DFT results

* C11b MoSi2 (112)[1-10] symmetric tilt GB with Sn on Si sites, 1.22 solute atoms per nm²: PBEsol (remark: not checked against measurements) E_seg at the most stable site vs. the same site type in bulk MoSi2 (negative if bound) -0.92 eV